When a Ga atom (with a share of the trapped electrons; neighbours O at 1.88, 1.94 and 1.97 Å; nearest metal Zn at 2.44 Å; 1.76 Å from the defect) at an O vacancy (charge 0; the missing O was bonded to 1 In, 1 Ga and 2 Zn; nearest metals Zn at 1.7 Å, Ga at 1.8 Å, Zn at 2.3 Å, In at 2.4 Å and Zn at 2.9 Å) in melt-quenched amorphous InGaZnO4 (quench rate 3 K/ps) is calculated with r²SCAN (remark: such values missed their lab check; a learned potential made the glass; the sign means little, as η is near 1), the quadrupole coupling C_Q of ⁷¹Ga is 28.4 MHz and the field-gradient asymmetry η is 0.93.